Calculated properties

Ce2CoSe4 (Pc)
functional: DFT-r2SCAN
mean atomic volume: 26.4 Å3/atom

SrNiHf₂O₆ (C2/m, no. 12)
functional: r2SCAN+U
mean atomic volume: 12.8 Å3/atom